First-principles data

harmonic transition-state theory on r2SCAN+rVV10//rev-vdW-DF2 run on decomposition of adsorbed Ni(CH3N(CH2)CH2CH2N(CH3)CH3)Cl2 to adsorbed NiCl2 and CH3N(CH2)CH2CH2N(CH3)CH3 species on the Al/Ni-terminated (110) surface of NiAl (remark: the same calculation in rev-vdW-DF2 missed its lab check on barriers) finished: lg(k_fwd/s⁻¹) at 200 °C = 5.8, lg(k_fwd/s⁻¹) at 300 °C = 7.1, lg(k_fwd/s⁻¹) at 400 °C = 8.0, log10 of the reverse rate constant in s⁻¹ at 300 °C, per site at unit coverages = 8.0
HISS run on Si on C's site near the interface of nitrided SiO2 on the polar faces of 4H-SiC, 3.1 Å into the 4H-SiC from interface 2, the C face, (000-1), of 4H-SiC against nitrided SiO2, at a site bonded to 4 Si (remark: one site in one model; the same calculation in HSE06 missed its lab check) finished: Hubbard U of the defect level, U_eff, with q = -1 as the middle charge state = -0.76 eV
rev-vdW-DF2 run on the reaction Ti(N(CH3)2)2Cl2(g) + (CH3)3CNH2(g) → TiN(s) + 1/2 CH3CH(CH3)CH3(g) + 1/2 CH3C(CH2)CH3(g) + HN(CH3)2(g) + CH3NCH2(g) + 2 HCl(g) (remark: this method missed its lab check, putting depositions too far uphill) finished: electronic reaction energy ΔE_r = 1.98 eV, reaction free energy ΔG(T = 200 °C, p_i = 1 bar for each gas) = -0.29 eV, reaction free energy ΔG(T = 300 °C, p_i = 1 bar for each gas) = -0.69 eV, reaction free energy ΔG(T = 400 °C, p_i = 1 bar for each gas) = -1.08 eV
TASK run on Al_Si near the Si3N4/Al0.25Ga0.75N heterointerface on the polar faces, 1.7 Å into amorphous Si3N4 from interface 1 (metal-polar Al0.25Ga0.75N(0001)/Si3N4), site bonded to 4 N (remark: one site in one model; one charge is only metastable; the glass itself may hold the carrier; involves a charge at which the stack's own anions bond to each other; the same calculation in HSE06 missed its lab check) finished: thermodynamic charge-state transition energy (+1/0) from the valence band top of Al0.25Ga0.75N = -0.36 eV
LC-ωPBE run on interfacial Si dangling bond (O₂Si back-bonds) at the Si(111)/SiO2 interface, 1.4 Å into the amorphous SiO2 from interface 1, total charge 0, reaction: Si• + HCl → Si-Cl + H (remark: one path at one site in one model; the released atom ends up bonded, not free; an end point may not be fully relaxed; the path dips below its start; not checked against measurements) finished: ΔE_rxn = -1.37 eV
r2SCAN+rVV10 run on InAs(110) (clean surface), N atom (in H3N2; bonded to H and N, and to In of the surface) of the adsorbed product of the step N2H4 → NHNH2* + H* (N2H4 dissociates at a bond to H), θ = 0.64 nm⁻² (remark: the product may have lower forms) finished: length of the N–H bond = 1.02 Å, length of the N–N bond = 1.45 Å, N(adsorbate)-In(surface) bond distance = 2.15 Å, vertical position with respect to the top non-H surface atom prior to adsorption = 1.2 Å
RPBE on rescaled r2SCAN geometries run on NbSi2 in P6222, O_i diffusion (remark: not checked against measurements; reaching this path from the most stable site may cost more) finished: energy barrier to diffusion parallel to the (001) plane uncorrected for zero-point vibrations = 0.40 eV, diffusion barrier in the (001) plane with r2SCAN zero-point correction = 0.38 eV
r2SCAN-D4/SMD//B3LYP-D4 run on H2O2-driven scission of the Hf–O bond of Hf(OH)3–OAl(OH)2(H2O), a cluster model of doped or mixed HfO2, in aqueous solution without O–O scission, plus 3 explicit H2O, etchant conc. 1 M, route beginning with attachment of the incoming group to the metal (remark: this method missed its lab check; includes the metal's uptake of water; the metal may hold too few waters; forms with a further bridge, which can be much lower, were left out) finished: free energy of the Hf–O bond-forming transition state TS1 relative to the isolated reactants at 25 °C = -55.0 kJ mol⁻¹, Gibbs free energy of TS3 (3 H transfers) relative to the separated reactants at 25 °C = -79.9 kJ mol⁻¹
r2SCAN+rVV10 on r2SCAN geometries run on initially bare W(110) after adding 14.2 F per nm², one impact of a neutral 25 eV Ar atom, normal incidence, aimed 0.1 Å from the highest W atom, on a line passing 1.27 Å from F 1.6 Å above the top and 1.48 Å from F 1.6 Å above the top, slab at 0 K, at the moment of greatest force on the projectile (remark: not checked against measurements; one trajectory, not a mean) finished: potential energy with respect to the substrate at rest and the projectile at infinite separation = 14.02 eV
HSE06 run on CaF2 in Fm-3m, Ca vacancy defect paired with Zn substituting for Ca, minimum-energy geometry along the jump path (remark: a rival form or path lies close; not checked against measurements) finished: ΔV_rel (q = -2, E_F = E_V) = 13.3 Å³, relaxation volume at charge -2, Fermi level at the bottom of the conduction band = -11.1 Å³
HSE06-D3(BJ)//r2SCAN+rVV10 run on hydroxylated α-cristobalite SiO2(101) (single silanols, 4.9 OH/nm²), reaction O-Ta(NMe2)4* + H2 → O-TaH(NMe2)3* + HNMe2 (co-reactant's ligand exchange; following O-H* + Ta(NMe2)5 → O-Ta(NMe2)4* + HNMe2; the grafted Ta is bonded to one O of the surface), 1.63 nm² surface cell finished: slab ε_LUMO referenced to the vacuum level (after the step, any evolved gas removed) = -1.24 eV
r2SCAN + T-matrix and Boltzmann transport run on zinc-blende BP in F-43m, Ni substituting for B, charge state +1, free-carrier scattering neglected, defect concentration 1 × 10²⁰ cm⁻³, T = 300 K, RTA (remark: this method missed its lab check on dopants that give free carriers; rough, as its electronic state depends on the k-points) finished: frequency at which the cumulative κ_L reaches 50% of its total = 4.7 THz, MFP below which phonons contribute 50% of the lattice thermal conductivity = 83 nm